## Ba₃Be₄Si₄B₄O₂₁ (Pmn2₁, #31)
r2SCAN results
ε(0): 9

## CuRhSe₄ (P2₁/c, #14), spin-orbit: if heavy
r2SCAN results
logarithmically averaged phonon energy ħω_log: 15.8 meV
clean-limit London penetration depth (r2SCAN, with any spin-orbit correction): 112 nm
intrinsic coherence length ξ_0 (r²SCAN, SOC-corrected where applicable): 1470 nm
r2SCAN λ⟨ω²⟩ with spin-orbit correction where applied: 138 meV²

## MgAl₂Se₄ (R-3m, #166)
MPB, on r2SCAN with the gap of HSE06 results
shortest anomalous-dispersion wavelength λ_min of a waveguide: 690 nm

## AlTiSbO₆ (P4₂nm, #102)
r2SCAN+U, at 300 K with vibrations results
r2SCAN+U volume at 300 K including vibrational effects: 10.39 Å³ per atom